DFT results

- Ga/1H-WSe2 free-standing monolayer with one Se2 double vacancy, both Se atoms of a column removed (one Ga atom): rev-vdW-DF2 on r²SCAN+rVV10 geometries (remark: the same calculation in r2SCAN+rVV10 missed its lab check) adsorption energy at the most stable site, relative to the isolated atom (positive = bound) 2.11 eV, ΔE_TS for atom permeation, referenced to the gas-phase atom 0.39 eV, most favourable site energy, adatom on the perfect sheet taken as zero -1.35 eV, energy change from an adatom on the pristine sheet to the transition state for crossing the sheet 1.15 eV
- one W atom on free-standing pristine monolayer h-BN: HSE06+rVV10 on r²SCAN+rVV10 geometries (remark: the same calculation in r2SCAN+rVV10 missed its lab check) adsorption energy at the most stable site, relative to the isolated atom (positive = bound) 0.32 eV, ΔE_TS for atom permeation, referenced to the gas-phase atom 4.38 eV
- Ru (ruthenium) in P63/mmc, pair of substitutional aluminum (replacing ruthenium) and interstitial carbon atoms, 96-site supercell, pair separation 2.07 Å, 2 common host neighbors, C coordinated by 5 Ru: r²SCAN (remark: not checked against measurements; the interaction reaches far, so further shells and periodic images may matter) binding energy (positive for attraction) 0.099 eV
- one Ni atom on a free-standing 1H-WSe2 sheet missing one complete WSe_6 trigonal prism: RPBE on r²SCAN+rVV10 geometries (remark: the same calculation in r2SCAN+rVV10 missed its lab check; the empty opening is metastable) adsorption energy at the most stable site, relative to the isolated atom (positive = bound) 4.46 eV, most favourable site energy, adatom on the perfect sheet taken as zero -2.45 eV
- one Ru atom on free-standing graphene with a divacancy whose 4 rim atoms are replaced by O: r²SCAN+rVV10 (remark: this method missed its lab check) adsorption energy at the most stable site, relative to the isolated atom (positive = bound) 2.04 eV, most favorable site energy measured from bulk ruthenium 4.64 eV, most favourable site energy, adatom on the perfect sheet taken as zero -0.60 eV
- Al adatom on free-standing graphene with a tetravacancy (one C and its three nearest neighbours removed): r²SCAN+rVV10 (remark: this method missed its lab check) adsorption energy at the most stable site, relative to the isolated atom (positive = bound) 2.77 eV, ΔE_TS for atom permeation, referenced to the gas-phase atom -2.01 eV, most favorable site energy measured from bulk aluminum 0.96 eV, E_f of the penetration transition state (μ_Al = bulk Al) 1.72 eV, most favourable site energy, adatom on the perfect sheet taken as zero -1.70 eV, energy change from an adatom on the pristine sheet to the transition state for crossing the sheet -0.94 eV
- Rh in Fm-3m, O-O pair (interstitial O), 108-site supercell, 2.23 Å apart, sharing 2 host neighbours, each O beside 4 Rh: r²SCAN (remark: not checked against measurements; the interaction reaches far, so further shells and periodic images may matter) binding energy (positive for attraction) -0.255 eV
- lone manganese atom on a free-standing one-layer h-BN membrane with a 21.8° pentagon/heptagon tilt grain boundary of the B-B bonded type: r²SCAN+rVV10 (remark: this method missed its lab check) adsorption energy at the most stable site, relative to the isolated atom (positive = bound) 0.52 eV, ΔE_TS for atom permeation, referenced to the gas-phase atom 2.01 eV, most favorable site energy measured from bulk manganese 2.93 eV, E_f of the penetration transition state (μ_Mn = bulk Mn) 5.47 eV, most favourable site energy, adatom on the perfect sheet taken as zero -0.35 eV, energy change from an adatom on the pristine sheet to the transition state for crossing the sheet 2.18 eV
- one Ru atom on free-standing monolayer 1H-MoS2 with a 21.8° tilt boundary of pentagons and heptagons, with Mo-Mo bonds: r²SCAN+rVV10 (remark: this method missed its lab check) adsorption energy at the most stable site, relative to the isolated atom (positive = bound) 5.70 eV, ΔE_TS for atom permeation, referenced to the gas-phase atom -4.52 eV, most favorable site energy measured from bulk ruthenium 0.98 eV, E_f of the penetration transition state (μ_Ru = bulk Ru) 2.15 eV, most favourable site energy, adatom on the perfect sheet taken as zero -2.85 eV, energy change from an adatom on the pristine sheet to the transition state for crossing the sheet -1.67 eV
- Pt single atom + V_S(top) in free-standing 1T-ZrS2 monolayer: r²SCAN+rVV10 (remark: this method missed its lab check) adsorption energy at the most stable site, relative to the isolated atom (positive = bound) 6.97 eV, ΔE_TS for atom permeation, referenced to the gas-phase atom -4.39 eV, most favorable site energy measured from bulk platinum -0.86 eV, E_f of the penetration transition state (μ_Pt = bulk Pt) 1.72 eV, most favourable site energy, adatom on the perfect sheet taken as zero -1.99 eV, energy change from an adatom on the pristine sheet to the transition state for crossing the sheet 0.58 eV
- Cu (copper) in Fm-3m, interstitial-substitutional B-Cl pair (Cl on the Cu site), supercell of 108 sites, d_pair = 1.95 Å, no host neighbors in common, CN(B–Cu) = 5: RPBE on rescaled r²SCAN geometries (remark: not checked against measurements; the lone B has another site of nearly the same energy) binding energy (positive for attraction) -0.243 eV
- Ir in Fm-3m, H-O pair (interstitial H and O off-centre on a vacant Ir site), 108-site supercell, 5.18 Å apart, sharing no host neighbours, H beside 6 Ir, O beside 3 Ir: RPBE on rescaled r²SCAN geometries (remark: not checked against measurements; may include binding to the vacancy beside O) binding energy (positive for attraction) 0.020 eV
- one Hf atom on free-standing pristine monolayer GaS: RPBE on r²SCAN+rVV10 geometries (remark: the same calculation in r2SCAN+rVV10 missed its lab check; may not be converged; a lower state that displaces an atom of the sheet isn't counted) adsorption energy at the most stable site, relative to the isolated atom (positive = bound) 2.24 eV
- one Y atom on free-standing monolayer 1H-MoS2 with one S vacancy in the upper face: r²SCAN+rVV10 (remark: this method missed its lab check) adsorption energy at the most stable site, relative to the isolated atom (positive = bound) 6.02 eV, ΔE_TS for atom permeation, referenced to the gas-phase atom 0.99 eV, most favorable site energy measured from bulk yttrium -1.69 eV, E_f of the penetration transition state (μ_Y = bulk Y) 5.32 eV, most favourable site energy, adatom on the perfect sheet taken as zero -3.38 eV, energy change from an adatom on the pristine sheet to the transition state for crossing the sheet 3.63 eV
- Al single atom on free-standing 1L 1H-MoS2 with three S column vacancies about one ring: RPBE on r²SCAN+rVV10 geometries (remark: the same calculation in r2SCAN+rVV10 missed its lab check) adsorption energy at the most stable site, relative to the isolated atom (positive = bound) 3.39 eV, ΔE_TS for atom permeation, referenced to the gas-phase atom -2.11 eV, most favourable site energy, adatom on the perfect sheet taken as zero -2.40 eV, energy change from an adatom on the pristine sheet to the transition state for crossing the sheet -1.12 eV
- one V atom on a free-standing trigonal-prismatic (1H) MoS2 monolayer missing two adjacent S atoms from its upper face: r²SCAN+rVV10 (remark: this method missed its lab check) adsorption energy at the most stable site, relative to the isolated atom (positive = bound) 4.26 eV, ΔE_TS for atom permeation, referenced to the gas-phase atom -1.68 eV, most favorable site energy measured from bulk vanadium 0.65 eV, E_f of the penetration transition state (μ_V = bulk V) 3.24 eV, most favourable site energy, adatom on the perfect sheet taken as zero -1.83 eV, energy change from an adatom on the pristine sheet to the transition state for crossing the sheet 0.76 eV
- CuAl2 in I4/mcm, Ti-H pair (Ti on Al's site and interstitial H), θ phase structure, 96-site supercell, 1.87 Å apart, sharing 2 host neighbours, H beside 2 Al: PBEsol on rescaled r²SCAN geometries (remark: not checked against measurements; the interaction reaches far, so further shells and periodic images may matter) binding energy (positive for attraction) 0.146 eV
- single Na atom on freestanding 1H-phase WSe2 monolayer with both Se atoms removed from each of two neighbouring columns: rev-vdW-DF2 on r²SCAN+rVV10 geometries (remark: the same calculation in r2SCAN+rVV10 missed its lab check) adsorption energy at the most stable site, relative to the isolated atom (positive = bound) 1.99 eV, ΔE_TS for atom permeation, referenced to the gas-phase atom -0.41 eV, most favourable site energy, adatom on the perfect sheet taken as zero -1.47 eV, energy change from an adatom on the pristine sheet to the transition state for crossing the sheet 0.11 eV
- Y adatom on free-standing 1L 1H-TaS2 with one top-face S atom exchanged for O: r²SCAN+rVV10 on rev-vdW-DF2 geometries (remark: this method missed its lab check; noisy, as this method makes the sheet falsely magnetic) adsorption energy at the most stable site, relative to the isolated atom (positive = bound) 7.33 eV, ΔE_TS for atom permeation, referenced to the gas-phase atom -2.86 eV, most favourable site energy, adatom on the perfect sheet taken as zero -0.81 eV, energy change from an adatom on the pristine sheet to the transition state for crossing the sheet 3.66 eV
- single Ru atom on freestanding GaSe monolayer with one Se vacancy in the top Se layer: HSE06+rVV10 on r²SCAN+rVV10 geometries (remark: the same calculation in r2SCAN+rVV10 missed its lab check) adsorption energy at the most stable site, relative to the isolated atom (positive = bound) 6.82 eV, most favourable site energy, adatom on the perfect sheet taken as zero -5.58 eV
- one Au atom on free-standing pristine monolayer 1T-SnS2: RPBE on r²SCAN+rVV10 geometries (remark: the same calculation in r2SCAN+rVV10 missed its lab check) adsorption energy at the most stable site, relative to the isolated atom (positive = bound) 0.86 eV, ΔE_TS for atom permeation, referenced to the gas-phase atom 1.36 eV
- one Li atom on a free-standing octahedral (1T) TiS2 monolayer missing one S atom from the upper face and a nearest S atom from the lower face: rev-vdW-DF2 on r²SCAN+rVV10 geometries (remark: the same calculation in r2SCAN+rVV10 missed its lab check; the empty opening is metastable) adsorption energy at the most stable site, relative to the isolated atom (positive = bound) 3.12 eV, ΔE_TS for atom permeation, referenced to the gas-phase atom -1.72 eV, most favourable site energy, adatom on the perfect sheet taken as zero 0.27 eV, energy change from an adatom on the pristine sheet to the transition state for crossing the sheet 1.67 eV
- one Nb atom on free-standing monolayer 1T-PtSe2 with one Se vacancy in the upper face: RPBE on r²SCAN+rVV10 geometries (remark: the same calculation in r2SCAN+rVV10 missed its lab check; a lower state that displaces an atom of the sheet isn't counted) adsorption energy at the most stable site, relative to the isolated atom (positive = bound) 5.34 eV
- one Rh atom on free-standing graphene with a six-atom hole (one ring) whose 6 rim atoms each carry one F: RPBE on r²SCAN+rVV10 geometries (remark: the same calculation in r2SCAN+rVV10 missed its lab check; a lower state that displaces an atom of the sheet isn't counted) adsorption energy at the most stable site, relative to the isolated atom (positive = bound) 1.32 eV, most favourable site energy, adatom on the perfect sheet taken as zero -0.42 eV